LaTiSbO6 (P312), at 600 K
functional: r2SCAN meta-GGA
frequency below which heat is carried (50%): 65 cm-1
frequency below which heat is carried (90%): 264 cm-1

Ru2CaP2 (I4/mmm)
functional: r2SCAN meta-GGA
volume: 16.2 Å³ per atom

Hf3GeO8 (P-43m)
functional: r2SCAN meta-GGA
remark: signs depend on the cell's orientation
second-harmonic coefficient (d14): -2.78 pm/V

FeLa3O7 (Cmcm)
functional: r2SCAN+U
mean phonon frequency: 286 cm-1
Debye temperature of the mean phonon frequency: 550 K
widest phonon gap: 0 cm-1
zero point energy: 53.3 meV/atom
isochoric specific heat at 298 K: 0.391 J/(g K)